We ran r2SCAN+rVV10 with HSE06 band edges on VSe2/monolayer HfSe2 (remark: this method failed a lab check: a barrier's change between two contacts, against spectra) and found that its Schottky barrier Φn is 0.455 eV and its Schottky barrier Φp is 0.681 eV.
We ran r2SCAN+rVV10 on the bcc Ta(110)/L12 ScRh3(100) interface and found that its work of interfacial separation is 6.33 J/m^2, its shortest nearest-neighbour distance across the interface is 2.52 Å and its work function of the film minus that of the substrate is -0.02 eV.
We ran r2SCAN on As substituting for Si at the MoSi2(001)/Si(110) interface (impurity sheet density 1.59×10¹⁴ cm⁻²) (remark: a nearly equal site gives another shift; the contact is strongly strained; the reference site may not be converged; an idealized interface; this method failed its lab check) and found that its E(impurity at interface) − E(impurity in bulk Si) is -0.70 eV, its interfacial segregation energy relative to bulk MoSi2 is -0.97 eV and its E(impurity in MoSi2) − E(impurity in Si) is 0.27 eV.
When a B2 YAg(111)/rhombohedral SmSI(0001) stack is calculated with r2SCAN+rVV10 with HSE06 band edges (remark: this method failed a lab check: a barrier's change between two metals on one substrate; 4f levels left out), the Schottky barrier Φn is 0.33 eV and the Schottky barrier Φp is 2.85 eV.
When the CdMgS (Cd fraction 0.1875)–Ge heterointerface, (110) orientation, at the in-plane lattice constant of Ge is calculated with HSE06+SOC (remark: this method failed a lab check: barrier for electrons), the CBO (second layer − the first layer) is -0.307 eV.
When NbCo2 on ZnO(0001) is calculated with r2SCAN with HSE06 band edges (remark: this method failed its lab check), the Schottky barrier Φn is -1.12 eV and the Schottky barrier Φp is 3.62 eV.
When F-43m ZnSe(100) on P-4m2 InGaP2(001) [zincblende (100)], fit 4 is calculated with HSE06 (remark: not checked against measurements), the VBO (film − the substrate) is -0.13 eV and the CBO (film − the substrate) is 0.42 eV.
When GaN covered by amorphous Ta0.9Si0.1O2.45 is calculated with dielectric-dependent PBE0 (remark: a learned potential made the glass), the theoretical Eg (insulator) is 5.789 eV.
We ran r2SCAN+rVV10 on AgMg(110)/Hf-terminated orthorhombic perovskite-structured SrHfO3(010) (remark: this method failed a lab check: a work of adhesion's change between two substrates) and found that its work of separation (WoS) is 1.27 J/m^2, its work of adhesion (capped at twice the metal surface energy) is 1.27 J/m^2 and its equilibrium contact angle is 81 °.
We ran r2SCAN with HSE06 band edges on the AlGaN2(000-1)/Al interface (remark: this method failed its lab check) and found that its Schottky barrier Φn is 1.24 eV and its Schottky barrier Φp is 2.94 eV.
We ran r2SCAN+rVV10 on Al(111)/wurtzite-structured AlN(11−20) (remark: this method failed its lab check) and found that its work of separation (WoS) is 1.73 J/m^2, its work of adhesion (capped at twice the metal surface energy) is 1.73 J/m^2 and its equilibrium contact angle is 47 °.
When I4/mmm ZrAl3(001) on I-42m Cu2CdSnS4(001) is calculated with r2SCAN+rVV10 (remark: this method failed a lab check: work of separation), the work of interfacial separation is 1.61 J/m^2.
When P-3m1 Ca(OH)2(0001) on P42/mnm IrO2(100) is calculated with r2SCAN+rVV10 (remark: an idealized interface; this method failed its lab check), the static (relaxed-ion) inverse interfacial capacitance is -5.3 m²/F and the relaxed-ion equivalent oxide thickness change ΔEOT is -1.8 Å.
We ran r2SCAN on the AlGaN2(10-10)/LaIr2 interface and found that its interface energy per unit area is 1.14 J/m^2.
We ran HSE06 on Ge substituting for Si at the ZrSi2(010)/Si(001) interface (impurity sheet density 1.69×10¹⁴ cm⁻²) (remark: an idealized interface; the same calculation in r2SCAN failed its lab check) and found that its ΔφBn, doped minus clean interface is -0.01 eV.
We ran r2SCAN+rVV10 with HSE06 band edges on a body-centered tetragonal In(101)/tetragonal ZnSnP2(101) stack (remark: this method failed a lab check: a barrier's change between two metals on one substrate) and found that its Schottky barrier Φn is 0.90 eV and its Schottky barrier Φp is 0.82 eV.
We ran r2SCAN+rVV10 on the rock-salt NdTe(100)/orthorhombic Si2N2O(110) interface (remark: this method failed a lab check: work of separation) and found that its work of interfacial separation is 1.70 J/m^2.
When the La0.5Y0.5LuO3–Sr0.5Pb0.5ZrO3 heterointerface, (001) orientation, at the in-plane lattice constant of Ba0.5Pb0.5ZrO3 is calculated with a dielectric-dependent hybrid+SOC (remark: this method failed a lab check: barrier for electrons), the CBO (second layer − the first layer) is -1.580 eV.
When the tetragonal InBi(001)/rhombohedral Ge4As2Te7(0001) interface is calculated with r2SCAN+rVV10 (remark: this method failed a lab check: work of separation), the work of interfacial separation is 0.34 J/m^2.
We ran r2SCAN+rVV10 on I-42m Zr3GeO8(001) on I-42d SiO2(110) and found that its shortest nearest-neighbour distance across the interface is 1.68 Å.
When Au(001)/B-terminated aluminium diboride-structured ScB2(0001) is calculated with r2SCAN+rVV10, the work of separation (WoS) is 3.03 J/m^2, the work of adhesion (capped at twice the metal surface energy) is 2.79 J/m^2, the equilibrium contact angle is 0 ° and the interfacial separation is 2.07 Å.
When Al(001)/TiSi2(111) (C54 type) is calculated with r2SCAN+rVV10, the work of separation (WoS) is 2.06 J/m^2, the work of adhesion (capped at twice the metal surface energy) is 2.06 J/m^2, the equilibrium contact angle is 44 ° and the interfacial separation is 1.07 Å.
We ran r2SCAN with HSE06's opening on amorphous SiO2/largely crystalline HfO2 with an oxide layer of 75% Lu and 25% La (remark: a learned potential made the glass) and found that its theoretical energy gap of the slab is 4.987 eV.
When the amorphous Al2O3/crystalline VW interface is calculated with r2SCAN (remark: a learned potential made the glass; this method failed its lab check), the gate electrode EWF is 4.268 eV.
We ran r2SCAN on Au3Ti on amorphous Al2O3 (remark: a learned potential made the glass) and found that its vacuum WF of the gate electrode with the dielectric removed is 4.217 eV and its work of separation W_sep without relaxation is 1.604 J/m^2.
When the monoclinic Sb2AsS2(20-1)/orthorhombic Sr2Ta2O7(010) interface is calculated with r2SCAN+rVV10, the work of interfacial separation is 0.51 J/m^2, the shortest nearest-neighbour distance across the interface is 2.99 Å and the interfacial dipole is -0.49 eV.
We ran r2SCAN+rVV10 on the orthorhombic Sr3As4(010)/layered LiNbO2(0001) interface and found that its work of interfacial separation is 0.95 J/m^2, its shortest nearest-neighbour distance across the interface is 2.38 Å and its interfacial dipole is 1.26 eV.
We ran r2SCAN+rVV10 with HSE06 band edges on Fe(110) on Si3N4(0001) (β-silicon nitride structure) and found that its Schottky barrier Φn is 3.61 eV.
When a film of monoclinic La2Si2O7(011) on rhombohedral SrCN2(01-12) is calculated with r2SCAN+rVV10 with HSE06 band edges, the VBO (film − the substrate) is -1.54 eV and the CBO (film − the substrate) is 1.00 eV.
We ran r2SCAN with HSE06 band edges on the 4H-SiC(000-1)/ScNi interface (remark: this method failed its lab check) and found that its Schottky barrier Φn is 1.12 eV and its Schottky barrier Φp is 2.02 eV.
When As(01-12)/monolayer WSi2N4 is calculated with r2SCAN+rVV10 with HSE06 band edges (remark: this method failed a lab check: a barrier's change between two contacts, against spectra), the Schottky barrier Φn is 1.398 eV and the Schottky barrier Φp is 1.296 eV.
We ran r2SCAN+rVV10 on W(110) on Ta2O5(100) (B-type pentoxide structure) and found that its interfacial separation is 1.62 Å.